First-principles data

ordered ZnS₀.₅Se₀.₅ (R3̄m) was studied in GGA-PBEsol, where its formation energy from the elements equals -0.5 eV/atom.
ordered Hf₀.₂₅Zr₀.₅Ti₀.₂₅O₂ (I4̄2m) (-2% biaxial strain in the (110) plane) was studied in MACE-MPA-0 (machine-learned potential), where its E_strained − E_unstrained equals 2.506 meV atom⁻¹ and its half-trace of the in-plane stress tensor (compression negative) equals -2.278 GPa.
ordered Ga₀.₅Al₀.₅As₀.₅Sb₀.₅ (P3m1) (-1% biaxial strain in the (0001) plane) was studied in LDA, where its effective mass of electrons equals 0.12 m_e.
TaW2CN2 (P3m1) (at 2 GPa) was studied in MACE-MPA-0 (machine-learned potential), where its atomic volume equals 12 Å3/atom.
H (Cmmm) (+1.5% shear strain between [010] and [100]) was studied in LDA, where its calculated lowest direct bandgap equals 8.251 eV. Experiment gives unstrained H2 (solid, P63/mmc) an optical gap of 11.1 eV (solid hydrogen, absorption edge, approximate).
Within LDA, Sb₅Sn (R32) is found to have a density of states N(E) averaged over approximately E_F ± 0.2 eV of 0.544 states/eV per atom.
Within revPBE+D3(BJ), PbSi₃C₂Ge₂ (P3m1) is found to have a formation energy from the elements of 0.6 eV/atom.
K₂BaGeO₄ (I4̄) was studied in GGA-PBEsol, where its calculated lowest direct bandgap equals 2.980 eV.